{"compound": "amorphous phase of In-Ga-Zn-O with 4:2:3 cation stoichiometry", "system": "H atom (neighbours Ga at 1.60 Å (which has 3 O), Zn at 2.04 Å (3 O); nearest O at 2.65 and 2.77 Å) at an O vacancy holding one H (charge -1; as H on metal; the missing O was bonded to 1 In, 1 Ga and 2 Zn; nearest metals Ga at 1.7 Å, Zn at 2.1 Å, In at 2.5 Å, Zn at 2.9 Å and Zn at 3.5 Å)", "method": "LAK on r2SCAN geometries", "remark": "such values missed their lab check, which had only other elements; a learned potential made the glass; it may ionize in a larger cell; metals trap two of the electrons, and in HSE06 such forms are almost never as stable as charge +1", "²H quadrupole coupling constant C_Q [MHz]": 0.069, "η (EFG)": 0.19}
{"compound": "amorphous SiO2 with 4.1 OH per 100 Å² of surface", "system": "triethylaluminium adsorbed on a full inhibitor layer of (dimethylamino)trimethylsilane (bound by SiMe3(NMe2) + H* → SiC3H9* + C2H7N; 2.8 per nm²), less one molecule per cell,, lateral cell area 1.45 nm², under 10 Pa of gas", "method": "transition-state theory on ωB97M-V//r2SCAN+rVV10", "remark": "not checked against measurements; one patch of a glass that a learned potential made; the slab has a lower form; with estimated vibrations", "log10 of the equilibrium fractional coverage of the molecular (non-dissociated) precursor state at 250 °C, ignoring its reactions": -4.5}